With r²SCAN+rVV10, we obtain for the reaction C(CH3)3* → H* + CH2C(CH3)2(g) (β-hydride elimination; the group's β H atom goes to a surface Ge atom that is two bonds from its site) at the two atoms of one dimer (Ge-C(CH3)3 and Ge-H) on Si(001) 2×1 surface with the first layer replaced by Ge, without co-adsorbates (2.36 nm² surface cell) (remark: a state with two lone dangling bonds may have a lower, spin-polarized form; its electronic state is in doubt) a length of the new H-Ge bond in the product of 1.54 Å.